Relaxed structures from a DFT study of these cases:
- bis(cyclopentadienyl)dimethylhafnium adsorbed on a full inhibitor layer of acetylacetone (enol) (bound by Hacac → C5H7O2* + ½ H2; 2.7 per nm²) on bare Cu(111)
- the reaction [C5H7O2]* + HfCp2Me2 → Me* + [C5H7O2]Hf(C5H5)2Me* (HfCp2Me2 = bis(cyclopentadienyl)dimethylhafnium) at a full inhibitor layer of acetylacetone (enol) (bound by Hacac → C5H7O2* + ½ H2; 2.7 per nm²) on bare Cu(111)
- bis(cyclopentadienyl)dimethylhafnium adsorbed on a full inhibitor layer of acetylacetone (enol) (bound by Hacac → C5H7O2* + ½ H2; 2.7 per nm²), less one molecule per cell, on bare Cu(111)
- the reaction HfCp2Me2 → HfC11H13* + CH3* (HfCp2Me2 = bis(cyclopentadienyl)dimethylhafnium) at a full inhibitor layer of acetylacetone (enol) (bound by Hacac → C5H7O2* + ½ H2; 2.7 per nm²), less one molecule per cell, on bare Cu(111)

They can include metastable forms and reference structures, such as a clean host or a free molecule. Learned potentials proposed many of the starting structures, and made any amorphous part.

A slab (C32Cu108H44HfO8), relaxed in r2SCAN+rVV10 with the first 54 atoms held:
193
Lattice="13.0813 0 0 -6.5407 11.3288 0 0 0 30" pbc="T T F"
Cu 2.907 0 6
Cu 7.267 0 6
Cu 11.628 0 6
Cu 0.727 1.259 6
Cu 5.087 1.259 6
Cu 9.448 1.259 6
Cu -1.454 2.518 6
Cu 2.907 2.518 6
Cu 7.267 2.518 6
Cu 0.727 3.776 6
Cu 5.087 3.776 6
Cu 9.448 3.776 6
Cu -1.454 5.035 6
Cu 2.907 5.035 6
Cu 7.267 5.035 6
Cu -3.634 6.294 6
Cu 0.727 6.294 6
Cu 5.087 6.294 6
Cu -1.454 7.553 6
Cu 2.907 7.553 6
Cu 7.267 7.553 6
Cu -3.634 8.811 6
Cu 0.727 8.811 6
Cu 5.087 8.811 6
Cu -5.814 10.07 6
Cu -1.453 10.07 6
Cu 2.907 10.07 6
Cu 1.454 0 8.056
Cu 5.814 0 8.056
Cu 10.174 0 8.056
Cu -0.727 1.259 8.056
Cu 3.634 1.259 8.056
Cu 7.994 1.259 8.056
Cu 1.454 2.518 8.056
Cu 5.814 2.518 8.056
Cu 10.174 2.518 8.056
Cu -0.727 3.776 8.056
Cu 3.634 3.776 8.056
Cu 7.994 3.776 8.056
Cu -2.907 5.035 8.056
Cu 1.454 5.035 8.056
Cu 5.814 5.035 8.056
Cu -0.727 6.294 8.056
Cu 3.634 6.294 8.056
Cu 7.994 6.294 8.056
Cu -2.907 7.553 8.056
Cu 1.454 7.553 8.056
Cu 5.814 7.553 8.056
Cu -5.087 8.811 8.056
Cu -0.727 8.811 8.056
Cu 3.634 8.811 8.056
Cu -2.907 10.07 8.056
Cu 1.454 10.07 8.056
Cu 5.814 10.07 8.056
Cu 2.177 1.254 10.054
Cu 6.543 1.252 10.104
Cu 10.891 1.259 10.123
Cu -0.018 2.516 10.106
Cu 4.355 2.501 10.071
Cu 8.716 2.501 10.143
Cu 2.161 3.775 10.148
Cu 6.537 3.758 10.094
Cu 10.894 3.758 10.13
Cu 4.33 5.021 10.106
Cu 8.711 5.013 10.091
Cu -2.185 6.278 10.071
Cu 6.551 6.286 10.121
Cu 0.017 7.52 10.093
Cu 4.35 7.534 10.075
Cu 8.711 7.549 10.137
Cu -2.202 8.809 10.126
Cu 2.174 8.791 10.072
Cu 6.534 8.781 10.095
Cu -4.363 10.04 10.097
Cu -0.032 10.049 10.103
Cu 4.348 10.05 10.07
Cu -2.179 11.3 10.095
Cu 2.183 11.327 10.109
Cu 6.528 11.315 10.052
Cu 0.007 5.026 10.163
Cu 2.175 6.265 10.155
Cu 0.743 1.185 12.044
Cu -1.421 7.55 12.047
Cu 2.884 0.007 12.072
Cu 5.058 1.237 12.111
Cu 2.911 2.46 12.098
Cu 5.046 3.74 12.085
Cu 9.445 3.738 12.128
Cu -1.427 5.059 12.122
Cu 7.202 5.052 12.121
Cu 5.072 6.289 12.102
Cu 9.438 6.307 12.074
Cu 2.938 7.565 12.117
Cu 0.752 8.818 12.082
Cu 5.069 8.789 12.119
Cu 2.908 10.024 12.11
Cu 7.238 10.071 12.075
Cu 5.103 11.246 12.071
Cu 0.719 11.287 12.125
Cu 9.435 1.168 12.212
Cu 7.189 2.417 12.17
Cu 11.621 2.456 12.175
Cu 0.735 3.72 12.206
Cu 7.213 7.545 12.229
Cu -3.632 8.82 12.207
Cu -1.431 10.081 12.225
Cu 2.912 5.002 12.26
Cu 0.753 6.303 12.252
O 7.876 3.641 13.652
O -2.955 5.154 13.663
O -0.342 2.984 13.906
O 8.332 8.19 13.932
O 10.219 1.7 14.034
O -2.314 9.523 14
O 0.572 6.664 14.203
O 2.863 4.92 14.253
H 1.917 1.329 14.685
H 0.567 9.31 14.741
H 3.402 10.369 14.679
H 4.55 0.749 14.778
C -0.038 2.114 14.797
H 5.417 5.66 14.786
C 10.814 0.965 14.894
C 7.995 3.686 14.935
C 9.863 5.31 14.918
H 5.974 8.944 14.895
C 3.312 5.83 15.023
C 1.307 7.337 14.994
C -4.989 8.892 14.978
C -2.836 10.151 14.982
H 1.868 3.044 15.107
H -2.675 7.311 15.207
C 12.144 1.158 15.295
C 1.379 2.084 15.278
H 6.085 2.856 15.349
H 7.419 1.727 15.43
H -1.355 6.18 15.413
C 2.617 6.998 15.372
C -4.096 9.83 15.511
C 3.504 11.135 15.462
C 8.878 4.558 15.57
C 4.679 5.596 15.6
C -2.414 6.334 15.63
C 0.693 8.588 15.561
C 6.758 8.682 15.619
C -2.056 11.298 15.551
H 9.033 0.122 15.724
C 7.118 2.747 15.692
H 6.64 7.619 15.836
H -1.031 10.98 15.76
H -0.309 8.365 15.934
H 12.543 0.456 16.017
H 4.724 4.586 16.006
H 3.115 7.674 16.057
H 0.86 4.758 16.246
H 1.447 1.79 16.327
H 1.296 9.041 16.348
H 3.993 10.687 16.327
H 4.031 0.392 16.447
H 4.939 6.31 16.38
H -4.426 10.383 16.382
H 6.629 9.263 16.532
H 8.823 4.641 16.648
H -2.586 6.338 16.705
H 7.176 2.884 16.771
H -1.198 3.213 17.014
C 0.249 4.899 17.125
H 2.977 3.436 17.336
C -0.829 4.084 17.535
H 1.142 6.714 18.039
H -0.309 1.16 18.128
H 3.161 4.996 18.119
C 0.381 5.95 18.06
C 2.913 3.946 18.304
H 2.351 1.08 18.538
C -1.366 4.638 18.728
H 3.692 3.52 18.946
C 0.207 1.429 19.037
C -0.62 5.796 19.045
C 1.602 1.376 19.257
Hf 0.91 3.809 19.301
H -2.207 4.252 19.284
H -0.767 6.431 19.904
C -0.402 1.903 20.228
H 11.621 2.042 20.385
C 1.854 1.822 20.572
H 1.776 6.049 20.767
H 2.827 1.938 21.025
C 1.455 5.051 21.088
C 0.619 2.138 21.175
H 2.287 4.592 21.633
H 0.646 5.198 21.812
H 0.482 2.523 22.173

A slab (C32Cu108H44HfO8), relaxed in r2SCAN+rVV10 with the first 54 atoms held:
193
Lattice="13.0813 0 0 -6.5407 11.3288 0 0 0 30" pbc="T T F"
Cu 2.907 0 6
Cu 7.267 0 6
Cu 11.628 0 6
Cu 0.727 1.259 6
Cu 5.087 1.259 6
Cu 9.448 1.259 6
Cu -1.454 2.518 6
Cu 2.907 2.518 6
Cu 7.267 2.518 6
Cu 0.727 3.776 6
Cu 5.087 3.776 6
Cu 9.448 3.776 6
Cu -1.454 5.035 6
Cu 2.907 5.035 6
Cu 7.267 5.035 6
Cu -3.634 6.294 6
Cu 0.727 6.294 6
Cu 5.087 6.294 6
Cu -1.454 7.553 6
Cu 2.907 7.553 6
Cu 7.267 7.553 6
Cu -3.634 8.811 6
Cu 0.727 8.811 6
Cu 5.087 8.811 6
Cu -5.814 10.07 6
Cu -1.453 10.07 6
Cu 2.907 10.07 6
Cu 1.454 0 8.056
Cu 5.814 0 8.056
Cu 10.174 0 8.056
Cu -0.727 1.259 8.056
Cu 3.634 1.259 8.056
Cu 7.994 1.259 8.056
Cu 1.454 2.518 8.056
Cu 5.814 2.518 8.056
Cu 10.174 2.518 8.056
Cu -0.727 3.776 8.056
Cu 3.634 3.776 8.056
Cu 7.994 3.776 8.056
Cu -2.907 5.035 8.056
Cu 1.454 5.035 8.056
Cu 5.814 5.035 8.056
Cu -0.727 6.294 8.056
Cu 3.634 6.294 8.056
Cu 7.994 6.294 8.056
Cu -2.907 7.553 8.056
Cu 1.454 7.553 8.056
Cu 5.814 7.553 8.056
Cu -5.087 8.811 8.056
Cu -0.727 8.811 8.056
Cu 3.634 8.811 8.056
Cu -2.907 10.07 8.056
Cu 1.454 10.07 8.056
Cu 5.814 10.07 8.056
Cu 8.724 0.001 10.108
Cu 2.177 1.256 10.054
Cu 6.543 1.254 10.104
Cu 10.89 1.26 10.123
Cu -0.016 2.517 10.104
Cu 4.355 2.504 10.072
Cu 8.716 2.502 10.143
Cu 2.163 3.778 10.149
Cu 6.538 3.761 10.096
Cu 10.894 3.759 10.128
Cu 4.333 5.023 10.106
Cu 8.711 5.015 10.091
Cu -2.186 6.28 10.07
Cu 6.551 6.289 10.122
Cu 0.018 7.521 10.093
Cu 4.35 7.536 10.076
Cu 8.712 7.552 10.137
Cu -2.202 8.811 10.125
Cu 2.174 8.793 10.072
Cu 6.534 8.784 10.096
Cu -4.363 10.043 10.097
Cu -0.031 10.051 10.102
Cu 4.348 10.052 10.07
Cu -2.178 11.303 10.095
Cu 6.528 11.317 10.053
Cu 0.006 5.027 10.16
Cu 2.177 6.266 10.155
Cu 0.745 1.187 12.045
Cu -1.42 7.549 12.046
Cu 2.885 0.009 12.072
Cu 5.06 1.238 12.111
Cu 2.911 2.46 12.097
Cu 5.048 3.742 12.087
Cu 9.444 3.738 12.126
Cu -1.428 5.06 12.12
Cu 7.203 5.055 12.124
Cu 5.073 6.293 12.101
Cu 9.435 6.312 12.073
Cu 2.936 7.568 12.119
Cu 0.752 8.818 12.082
Cu 5.069 8.792 12.12
Cu 2.907 10.027 12.109
Cu 7.239 10.072 12.076
Cu 5.104 11.249 12.071
Cu 0.72 11.29 12.123
Cu 9.437 1.171 12.213
Cu 7.191 2.421 12.172
Cu 11.624 2.458 12.167
Cu 0.738 3.721 12.206
Cu 0.752 6.302 12.247
Cu 7.213 7.549 12.23
Cu -3.632 8.822 12.208
Cu -1.43 10.081 12.222
Cu 2.914 5.006 12.261
O 7.872 3.645 13.66
O -2.959 5.155 13.652
O -0.368 2.983 13.898
O 8.34 8.205 13.937
O 10.195 1.689 14.047
O -2.295 9.518 14.001
O 0.634 6.562 14.213
O 2.98 4.89 14.253
H 1.902 1.371 14.686
H 0.512 9.199 14.682
H 3.419 10.352 14.686
H 4.561 0.755 14.786
C -0.062 2.128 14.804
H 5.503 5.658 14.838
C 10.798 0.961 14.905
C 8.011 3.676 14.94
C 9.876 5.303 14.913
H 5.99 8.965 14.908
C 3.392 5.806 15.034
C 1.357 7.274 14.982
C -4.973 8.91 14.983
C -2.81 10.151 14.983
H 1.833 3.08 15.119
H -2.655 7.301 15.208
C 12.125 1.172 15.311
C 1.354 2.114 15.285
H 7.445 1.711 15.41
H 6.111 2.843 15.393
H -1.333 6.166 15.381
C 2.673 6.967 15.367
C 0.717 8.522 15.524
C -4.072 9.842 15.514
C 3.505 11.119 15.471
C -2.019 11.292 15.548
C 8.899 4.548 15.571
C 4.752 5.597 15.638
C -2.388 6.321 15.619
C 6.776 8.708 15.631
H 9.028 0.089 15.728
C 7.153 2.725 15.702
H -0.988 10.977 15.723
H 6.656 7.647 15.858
H 12.528 0.479 16.039
H 3.155 7.659 16.046
H -0.251 8.273 15.965
H 4.799 4.592 16.06
H 1.427 1.816 16.332
H 0.849 4.76 16.271
H 1.34 9.038 16.255
H 3.999 10.678 16.337
H 4.987 6.323 16.415
H -4.395 10.398 16.385
H 4.09 0.37 16.463
H 6.652 9.297 16.539
H 8.859 4.621 16.651
H -2.54 6.316 16.697
H 7.243 2.839 16.781
H -1.198 3.213 17.057
C 0.249 4.899 17.158
H 2.978 3.443 17.314
C -0.823 4.082 17.578
H -0.302 1.159 18.149
H 3.175 4.993 18.113
C 0.393 5.945 18.097
H 1.155 6.71 18.07
C 2.93 3.94 18.288
H 2.364 1.075 18.512
C -1.344 4.628 18.78
H 3.721 3.507 18.912
C 0.23 1.42 19.051
C -0.594 5.785 19.094
C 1.628 1.365 19.246
Hf 0.943 3.798 19.318
H -2.177 4.24 19.347
H -0.73 6.415 19.959
C -0.359 1.887 20.255
H 11.667 2.024 20.432
C 1.904 1.803 20.56
H 1.835 6.028 20.782
H 2.884 1.916 20.996
C 1.515 5.03 21.102
C 0.678 2.117 21.186
H 2.353 4.567 21.634
H 0.716 5.176 21.837
H 0.56 2.494 22.189

A slab (C32Cu108H44HfO8), relaxed in r2SCAN+rVV10 with the first 54 atoms held:
193
Lattice="13.0813 0 0 -6.5407 11.3288 0 0 0 30" pbc="T T F"
Cu 2.907 0 6
Cu 7.267 0 6
Cu 11.628 0 6
Cu 0.727 1.259 6
Cu 5.087 1.259 6
Cu 9.448 1.259 6
Cu -1.454 2.518 6
Cu 2.907 2.518 6
Cu 7.267 2.518 6
Cu 0.727 3.776 6
Cu 5.087 3.776 6
Cu 9.448 3.776 6
Cu -1.454 5.035 6
Cu 2.907 5.035 6
Cu 7.267 5.035 6
Cu -3.634 6.294 6
Cu 0.727 6.294 6
Cu 5.087 6.294 6
Cu -1.454 7.553 6
Cu 2.907 7.553 6
Cu 7.267 7.553 6
Cu -3.634 8.811 6
Cu 0.727 8.811 6
Cu 5.087 8.811 6
Cu -5.814 10.07 6
Cu -1.453 10.07 6
Cu 2.907 10.07 6
Cu 1.454 0 8.056
Cu 5.814 0 8.056
Cu 10.174 0 8.056
Cu -0.727 1.259 8.056
Cu 3.634 1.259 8.056
Cu 7.994 1.259 8.056
Cu 1.454 2.518 8.056
Cu 5.814 2.518 8.056
Cu 10.174 2.518 8.056
Cu -0.727 3.776 8.056
Cu 3.634 3.776 8.056
Cu 7.994 3.776 8.056
Cu -2.907 5.035 8.056
Cu 1.454 5.035 8.056
Cu 5.814 5.035 8.056
Cu -0.727 6.294 8.056
Cu 3.634 6.294 8.056
Cu 7.994 6.294 8.056
Cu -2.907 7.553 8.056
Cu 1.454 7.553 8.056
Cu 5.814 7.553 8.056
Cu -5.087 8.811 8.056
Cu -0.727 8.811 8.056
Cu 3.634 8.811 8.056
Cu -2.907 10.07 8.056
Cu 1.454 10.07 8.056
Cu 5.814 10.07 8.056
Cu 8.724 0.007 10.096
Cu 13.076 -0.001 10.088
Cu 2.156 1.243 10.104
Cu 6.521 1.255 10.068
Cu 10.877 1.258 10.111
Cu -0.016 2.493 10.103
Cu 4.345 2.507 10.074
Cu 8.714 2.505 10.125
Cu 2.177 3.762 10.074
Cu 6.539 3.781 10.112
Cu 10.889 3.766 10.111
Cu -0.018 5.018 10.086
Cu 4.358 5.026 10.105
Cu 8.702 5.029 10.108
Cu -2.19 6.289 10.106
Cu 2.195 6.293 10.108
Cu 6.54 6.277 10.14
Cu -0.009 7.542 10.092
Cu 4.35 7.537 10.119
Cu -2.193 8.8 10.128
Cu 2.181 8.779 10.111
Cu 6.527 8.79 10.086
Cu -4.348 10.045 10.106
Cu -0.01 10.054 10.072
Cu 4.37 10.058 10.093
Cu -2.186 11.31 10.093
Cu 8.71 7.559 10.157
Cu 7.255 0.022 12.056
Cu 5.063 1.253 12.119
Cu -1.454 2.534 12.123
Cu 2.889 2.484 12.122
Cu 7.2 2.475 12.108
Cu 5.042 3.721 12.12
Cu 9.4 3.713 12.109
Cu 0.746 3.758 12.102
Cu -1.381 5.027 12.136
Cu 2.885 4.975 12.121
Cu 0.74 6.245 12.079
Cu 5.031 6.194 12.133
Cu 9.406 6.34 12.118
Cu -1.448 7.524 12.122
Cu 0.788 8.827 12.084
Cu 5.057 8.855 12.121
Cu -5.782 10.057 12.071
Cu -1.482 10.128 12.128
Cu 2.909 10.077 12.078
Cu -3.635 11.325 12.133
Cu 5.07 11.289 12.094
Cu 0.767 1.232 12.178
Cu 9.423 1.232 12.238
Cu 7.25 4.992 12.213
Cu 2.897 7.521 12.235
Cu 7.267 7.562 12.163
Cu -3.623 8.825 12.314
O -2.894 5.013 13.558
O 5.643 7.515 13.633
O -0.511 8.92 13.61
O 12.248 1.24 13.707
O 9.38 1.751 14.197
O 7.4 4.6 14.201
O 2.68 7.495 14.25
H 3.132 3.565 14.4
H 6.955 10.422 14.447
O -3.145 8.373 14.514
H 0.73 11.18 14.464
H 1.734 9.759 14.703
C 12.086 0.605 14.829
H 4.861 3.696 14.754
C -0.379 9.421 14.806
H -0.721 4.764 14.932
C -2.793 5.112 14.85
H -1.167 6.458 14.95
C 5.661 7.638 14.927
H 3.155 0.495 14.959
C 3.865 3.922 15.147
C 0.827 10.256 15.057
H 5.547 1.582 15.236
H 0.699 2.753 15.198
H 3.759 5.012 15.183
H 7.648 6.93 15.171
H 7.511 8.638 15.158
C 9.738 1.325 15.327
C -1.442 5.473 15.347
C -6.361 11.127 15.258
H 1.056 0.441 15.351
C 7.879 4.647 15.363
C 3.172 7.629 15.397
C 7.012 7.741 15.525
C 10.951 0.661 15.616
C -2.595 8.628 15.612
C 9.231 4.891 15.708
C 4.544 7.698 15.739
H 1.527 5.201 15.832
C -1.315 9.217 15.79
C 3.639 0.683 15.91
C 4.923 1.257 16.057
H 7.786 1.684 16.12
H 0.915 10.529 16.106
C 0.906 3.104 16.202
H 1.189 7.561 16.242
H 6.545 10.575 16.181
H 6.406 3.525 16.419
H 6.122 5.24 16.418
H -1.368 5.479 16.434
C 8.804 1.568 16.484
C 1.343 4.408 16.54
C 6.91 4.488 16.501
H 11.023 0.187 16.588
C 2.216 7.726 16.564
H 6.984 7.749 16.612
H 9.455 4.949 16.765
H -3.706 7.281 16.839
H 4.749 7.799 16.798
H -1.075 9.58 16.781
C -3.335 8.305 16.891
H 9.099 2.497 16.98
Hf 3.244 2.876 17.039
H 2.291 8.717 17.018
H -4.202 8.958 16.995
C 3.152 0.375 17.2
H 8.855 0.767 17.223
H 2.49 7.003 17.333
C 5.219 1.318 17.434
C 0.784 2.365 17.4
H -4.337 11.245 17.429
H 0.452 1.344 17.482
H 7.386 4.563 17.478
H -2.701 8.427 17.768
H 6.114 1.723 17.88
C 1.508 4.464 17.938
C 4.117 0.784 18.145
H 4.304 5.116 18.338
C 1.181 3.193 18.47
H 1.85 5.308 18.514
C 4.359 4.052 18.608
H 5.414 3.802 18.724
H 4.029 0.714 19.22
H 1.225 2.911 19.512
H 3.896 3.962 19.599

A slab (C32Cu108H44HfO8), relaxed in r2SCAN+rVV10 with the first 54 atoms held:
193
Lattice="13.0813 0 0 -6.5407 11.3288 0 0 0 30" pbc="T T F"
Cu 2.907 0 6
Cu 7.267 0 6
Cu 11.628 0 6
Cu 0.727 1.259 6
Cu 5.087 1.259 6
Cu 9.448 1.259 6
Cu -1.454 2.518 6
Cu 2.907 2.518 6
Cu 7.267 2.518 6
Cu 0.727 3.776 6
Cu 5.087 3.776 6
Cu 9.448 3.776 6
Cu -1.454 5.035 6
Cu 2.907 5.035 6
Cu 7.267 5.035 6
Cu -3.634 6.294 6
Cu 0.727 6.294 6
Cu 5.087 6.294 6
Cu -1.454 7.553 6
Cu 2.907 7.553 6
Cu 7.267 7.553 6
Cu -3.634 8.811 6
Cu 0.727 8.811 6
Cu 5.087 8.811 6
Cu -5.814 10.07 6
Cu -1.453 10.07 6
Cu 2.907 10.07 6
Cu 1.454 0 8.056
Cu 5.814 0 8.056
Cu 10.174 0 8.056
Cu -0.727 1.259 8.056
Cu 3.634 1.259 8.056
Cu 7.994 1.259 8.056
Cu 1.454 2.518 8.056
Cu 5.814 2.518 8.056
Cu 10.174 2.518 8.056
Cu -0.727 3.776 8.056
Cu 3.634 3.776 8.056
Cu 7.994 3.776 8.056
Cu -2.907 5.035 8.056
Cu 1.454 5.035 8.056
Cu 5.814 5.035 8.056
Cu -0.727 6.294 8.056
Cu 3.634 6.294 8.056
Cu 7.994 6.294 8.056
Cu -2.907 7.553 8.056
Cu 1.454 7.553 8.056
Cu 5.814 7.553 8.056
Cu -5.087 8.811 8.056
Cu -0.727 8.811 8.056
Cu 3.634 8.811 8.056
Cu -2.907 10.07 8.056
Cu 1.454 10.07 8.056
Cu 5.814 10.07 8.056
Cu 8.719 0.012 10.094
Cu 6.536 1.24 10.063
Cu 10.885 1.249 10.119
Cu 2.17 1.251 10.119
Cu -0.004 2.497 10.089
Cu 4.336 2.502 10.103
Cu 8.723 2.516 10.125
Cu 2.187 3.773 10.136
Cu 6.528 3.761 10.059
Cu 10.881 3.762 10.129
Cu -0.006 5.023 10.081
Cu 4.334 5.019 10.114
Cu 8.724 5.012 10.115
Cu -2.202 6.28 10.1
Cu 2.182 6.271 10.118
Cu 6.53 6.286 10.056
Cu 0.003 7.546 10.097
Cu 4.339 7.54 10.089
Cu 8.726 7.531 10.126
Cu -2.196 8.813 10.1
Cu 2.163 8.794 10.085
Cu 6.544 8.812 10.099
Cu -0.011 10.038 10.129
Cu -4.381 10.053 10.117
Cu 4.363 10.068 10.092
Cu -2.184 11.308 10.084
Cu 6.541 11.309 10.148
Cu 7.196 5.01 12.048
Cu 2.921 0.007 12.08
Cu 0.745 1.222 12.13
Cu 5.11 1.255 12.101
Cu 7.198 2.507 12.074
Cu -1.461 2.551 12.108
Cu 0.71 3.804 12.094
Cu 5.094 3.762 12.125
Cu -1.43 5.036 12.12
Cu 0.695 6.265 12.098
Cu 5.098 6.29 12.098
Cu -1.452 7.527 12.092
Cu 7.231 7.497 12.092
Cu 2.932 7.552 12.112
Cu -3.659 8.72 12.145
Cu 5.061 8.78 12.103
Cu 2.885 10.079 12.071
Cu 0.701 11.32 12.106
Cu 5.011 11.256 12.147
Cu 9.371 1.234 12.205
Cu 2.98 2.517 12.184
Cu 9.424 3.756 12.217
Cu 9.431 6.279 12.196
Cu 0.715 8.823 12.199
Cu 7.26 10 12.218
Cu -1.416 10.057 12.167
Cu 2.931 5.047 12.254
O 12.266 1.156 13.647
O -3.024 10.075 13.639
O 1.696 2.223 13.786
O 1.755 7.77 13.809
O 9.292 5.164 13.938
O 9.25 2.367 14.029
O 7.208 9.65 14.235
O 3.011 5.225 14.274
H -1.455 5.001 14.576
H 6.993 6.617 14.65
H 2.446 10.172 14.614
H 7.429 0.674 14.745
H 0.297 5.116 14.838
C 12.425 0.952 14.913
C 8.358 2.572 14.923
C 8.413 5.064 14.861
C 2.398 8.082 14.887
C -2.995 10.242 14.927
H 5.029 0.403 15.05
C 1.621 1.926 15.023
H -0.55 3.576 15.112
H -0.895 10.094 15.083
H 10.367 0.703 15.241
C -0.63 4.658 15.216
C 3.568 5.887 15.188
H -2.564 7.103 15.193
H 0.035 7.489 15.164
H 4.755 10.543 15.238
H 3.685 2.363 15.295
C 7.966 3.84 15.368
H 5.229 4.565 15.364
C 7.791 6.329 15.354
H 8.513 7.145 15.351
C 2.164 9.46 15.403
C -5.379 9.607 15.388
C 7.705 1.373 15.541
C 3.277 7.228 15.534
C -1.696 10.734 15.463
C 11.298 0.252 15.585
C 0.493 1.319 15.597
H 1.098 9.609 15.584
C -4.063 9.974 15.759
C 2.773 2.302 15.891
C 4.612 5.185 16.019
C -0.578 7.547 16.049
H 6.822 1.637 16.121
C -1.973 7.338 16.066
H 5.937 8.631 16.114
H 8.413 0.861 16.198
H 7.225 3.873 16.155
H 2.567 3.302 16.281
H 7.348 6.214 16.344
H 2.722 9.678 16.313
H 3.78 7.624 16.408
H 10.5 2.886 16.453
C 6.8 9.16 16.517
H 0.549 1.079 16.65
H 5.234 5.89 16.566
H -1.664 10.766 16.551
H 11.358 0.279 16.673
H 2.896 1.62 16.732
H 4.128 4.532 16.749
H -3.861 10.018 16.823
H 6.447 10.031 17.073
H 7.337 8.524 17.223
Hf -0.942 5.416 17.311
H 1.848 5.683 17.335
C 10.732 3.342 17.402
C -2.417 7.448 17.399
C -0.152 7.79 17.373
H 9.088 4.817 17.637
H -3.434 7.326 17.741
H 0.863 7.969 17.692
H -0.443 2.366 17.992
C 9.999 4.384 18.018
C 1.17 5.208 18.053
C -1.229 3.069 18.215
H 1.461 4.158 18.162
C -1.289 7.713 18.216
H 1.349 5.69 19.022
C -2.416 4.74 19.218
C -1.272 3.926 19.337
H -1.294 7.837 19.289
H -2.728 5.504 19.914
H -0.536 3.973 20.125
